Ir7VN16 (space group No. 1) by r2SCAN (remark: the magnetic order is undecided) -> largest site-resolved magnetic moment 0.92 μB, volume magnetization μ_0M 0.06 T, magnitude of the spin polarisation P at the Fermi energy 7 %, ferromagnetic stabilization energy relative to the lowest competing magnetic order -3 meV per magnetic atom
TaCo4Ni15 (space group No. 123) by r2SCAN (remark: the magnetic order is undecided) -> largest site-resolved magnetic moment 2.13 μB, volume magnetization μ_0M 0.00 T, magnitude of the spin polarisation P at the Fermi energy 0.00 %, ferromagnetic stabilization energy relative to the lowest competing magnetic order -2 meV per magnetic atom
VBe15Si16As32 (space group No. 82) by r2SCANh (remark: the magnetic order is undecided) -> largest site-resolved magnetic moment 2.21 μB, volume magnetization μ_0M 0.03 T
Y7Zr8IrN16 (space group No. 2) by r2SCAN -> largest site-resolved magnetic moment 1.34 μB, volume magnetization μ_0M 0.00 T, magnitude of the spin polarisation P at the Fermi energy 0.00 %, ferromagnetic stabilization energy relative to the lowest competing magnetic order -9.3 meV per magnetic atom
Pb8MnGe7F48 (space group No. 2) by PBE0 (remark: the magnetic order is undecided) -> largest site-resolved magnetic moment 2.51 μB, volume magnetization μ_0M 0.03 T
Ba2MnTiO5 (space group Ima2) by r2SCAN+U -> largest site-resolved magnetic moment 3.68 μB, volume magnetization μ_0M 0.00 T, ferromagnetic stabilization energy relative to the lowest competing magnetic order -121 meV per magnetic atom
Hf6CoGa2 (space group P-62m) by r2SCAN (remark: the magnetic order is undecided) -> largest site-resolved magnetic moment 0.08 μB, volume magnetization μ_0M 0.02 T, magnitude of the spin polarisation P at the Fermi energy 13 %
Gd12Ta3SbO28 (space group No. 12) by r2SCAN (remark: the magnetic order is undecided) -> largest site-resolved magnetic moment 6.88 μB, volume magnetization μ_0M 0.55 T, ferromagnetic stabilization energy relative to the lowest competing magnetic order -3 meV per magnetic atom
FeAlB (space group No. 63) by r2SCAN -> largest site-resolved magnetic moment 1.54 μB, volume magnetization μ_0M 0.57 T, magnitude of the spin polarisation P at the Fermi energy 20 %, ferromagnetic stabilization energy relative to the lowest competing magnetic order 33 meV per magnetic atom
CsIr2O6 (space group No. 227) by r2SCAN (remark: the magnetic order is undecided) -> largest site-resolved magnetic moment 0.51 μB, volume magnetization μ_0M 0.08 T, magnitude of the spin polarisation P at the Fermi energy 24 %, ferromagnetic stabilization energy relative to the lowest competing magnetic order -6 meV per magnetic atom
Fe13Pt3 (space group No. 221) by r2SCAN -> largest site-resolved magnetic moment 3.08 μB, volume magnetization μ_0M 2.24 T, magnitude of the spin polarisation P at the Fermi energy 42 %, ferromagnetic stabilization energy relative to the lowest competing magnetic order 120 meV per magnetic atom
Li2FeW2O8 (space group No. 2) by r2SCAN+rVV10 -> largest site-resolved magnetic moment 3.36 μB, volume magnetization μ_0M 0.00 T, ferromagnetic stabilization energy relative to the lowest competing magnetic order -5 meV per magnetic atom